Calculated properties

Ti<sub>2</sub>GeN in R-3m, neutral N monovacancy (V<sub>N</sub>), periodic cell with 28 atoms | r²SCAN+rVV10 | density of states within about 0.4 eV of the Fermi level 0.640 states/eV per atom
Sc-Ir-Co compound Sc<sub>2</sub>IrCo in Fm-3m, (110) surface plane, t<sub>film</sub> = 8.9 Å | BEEF-vdW | net magnetic moment 0.10 μB per atom